DFT results

Task: estimate the GGA-PBEsol result for a kink in the step along [011] on the (100) surface of Co (Fm-3m) (vicinal model: unreconstructed (11 -2 1), interkink distance = 7.3 Å, terrace width = 9.0 Å, Co site average for coordination 8 within 2.94 Å).
Answer: atomic shift from the bulk-truncated position perpendicular to the vicinal plane (positive toward the vacuum) -0.06 Å, mean bond-length relaxation (d − d_bulk)/d_bulk -1.0 %, centroid of the occupied d-projected DOS with respect to EF -2.07 eV and atomic magnetic moment 1.81 Bohr magnetons